Simulation summary

- scandium hafnium oxide (Sc3HfO) (Cm): HSE06 volume 19.1 Å³ per atom
- In2GaPBi2 (F222): r²SCAN volume 31.8 Å³ per atom
- scandium niobium germanide (ScNbGe) (P4/nmm): PET-OMAD-S (machine-learned potential) volume 18.5 Å³ per atom
- V-Mo compound V2Mo3 (R-3m): PET-OMAD-S (machine-learned potential) volume 14.3 Å³ per atom
- Ti-Cu compound TiCu9 (C2/m): r²SCAN volume 12.0 Å³ per atom
- V-Pd-Ni compound V2PdNi (Cmmm): MACE-MPA-0 (machine-learned potential) volume 13.1 Å³ per atom
- K2NH5 (Cm): LDA volume 13.9 Å³ per atom
- In2Al2AsSb3 (P1): PBEsol volume 30.0 Å³ per atom
- TiBr2Cl (Ama2): LDA volume 24.0 Å³ per atom
- CoRhTe2Br2 (Pm): r²SCAN+rVV10 volume 24.4 Å³ per atom
- Pd-Ga-Sn compound Pd4Ga3Sn (R3): MACE-MPA-0 (machine-learned potential) volume 16.1 Å³ per atom
- ordered HgS0.25Te0.75 (Cm): PBEsol volume 32.2 Å³ per atom